DFT results

We ran r2SCAN+rVV10 on MoCl5 adsorbed on OH-terminated α-cristobalite SiO2(101) (single silanols, 4.9 OH/nm²) (1.63 nm² cell) (remark: includes a surface proton's move) and found that its shortest adsorbate–surface Mo–O distance (Mo of the adsorbate, O of the surface) is 1.86 Å, its shortest adsorbate–surface Cl–H distance (Cl of the adsorbate, H of the surface) is 1.83 Å, its largest Mo-Cl bond stretch on adsorption is 13 % and its net Bader charge of the adsorbed molecule is -0.26 e.